Calculated properties

| compound | case | functional | remark | result |
|---|---|---|---|---|
| Si(OEt)4 adsorbed on hydroxylated bixbyite Y2O3(111), with 3.1 bridging OH per nm² | coverage 0.52 per nm², intact | HSE06-D3//r²SCAN+rVV10 | not checked against measurements | Ead (negative values indicate attraction to the surface) -2.82 eV |
| RuO4 on amorphous SiO2 (4.1 F per nm²) | coverage 0.69 per nm², intact | RPBE-D3//r²SCAN+rVV10 | not checked against measurements; one small patch, and a learned potential made the glass; the surface is metastable, as it has a lower form | Ead (negative values indicate attraction to the surface) -0.53 eV |
| N2H4 adsorbed on Rh(111) precovered with 2.0 CH2CHCH2 per nm² | 1.01 nm² cell | rev-vdW-DF2 | this method missed its lab check on clean surfaces | adsorption energy, with more negative values meaning stronger binding -1.19 eV; change in adsorption energy relative to the clean surface (positive = weaker binding) 0.37 eV |
| CH4 adsorbed on hydroxylated monoclinic HfO2(-111), with 2.3 terminal OH and 2.3 bridging OH per nm² | coverage 0.76 per nm², intact | HSE06-D3//r²SCAN+rVV10 | not checked against measurements | Ead (negative values indicate attraction to the surface) -0.31 eV |
| SiMe3(OEt) adsorbed on Si0.5Ge0.5(100)-(2×1), with one H on each dimer atom | coverage 0.82 per nm², intact | HSE06-D3//r²SCAN+rVV10 | not checked against measurements; one random arrangement of the alloy | Ead (negative values indicate attraction to the surface) -0.56 eV |
| atomic H adsorbed on fluorinated bixbyite In2O3(111), with 3.4 bridging F per nm² | coverage 0.56 per nm² | RPBE-D3//r²SCAN+rVV10 | not checked against measurements; a self-trapped state could be lower; the gap nearly closes, so it's sensitive to the cell and method | Ead (negative values indicate attraction to the surface) -3.07 eV; energy of adsorption from half an isolated H2 molecule -0.78 eV |
| MoO2Br2 on O-precovered Mo(110) (6.2 O/nm²) | 1.12 nm² cell | optB88-vdW//rev-vdW-DF2 | the same calculation in rev-vdW-DF2 missed its lab check on clean surfaces; the layer rearranges into a higher form than its reference, and a lower one may exist; it may split as it lands | adsorption energy, with more negative values meaning stronger binding -4.07 eV; change in adsorption energy relative to the clean surface (positive = weaker binding) 1.30 eV |
| H2S adsorbed on the clean Pt(111) surface | coverage 0.94 per nm², intact | rev-vdW-DF2 | the same calculation in r2SCAN+rVV10 missed its lab check | Ead (negative values indicate attraction to the surface) -1.06 eV |
| CO2/β-Mo2N(001) (mixed Mo/N termination) | - | r²SCAN+rVV10//rev-vdW-DF2 | the same calculation in rev-vdW-DF2 missed its lab check | adsorption energy, with more negative values meaning stronger binding -2.20 eV; E_form (ref. H2O(g), CH4(g), H2(g)) 0.13 eV |
| MoF6/MoSi2(110) (tetragonal phase, Mo/Si-terminated) | - | r²SCAN+rVV10//rev-vdW-DF2 | the same calculation in rev-vdW-DF2 missed its lab check | adsorption energy, with more negative values meaning stronger binding -2.55 eV; formation energy w.r.t. Mo(s) + HF(g) + H2(g) -4.09 eV |
| HfI4 on dimer-reconstructed diamond(100) (2×1) with a single H on each dimer atom | coverage 0.99 per nm², intact | ωB97M-V//r²SCAN+rVV10 | not checked against measurements | Ead (negative values indicate attraction to the surface) -0.67 eV |
| CF4 adsorbate on β-phase Si3N4(0001) with 6.0 F and 6.0 NH per nm² | coverage 0.67 per nm², intact | rev-vdW-DF2//r²SCAN+rVV10 | not checked against measurements | Ead (negative values indicate attraction to the surface) -0.19 eV |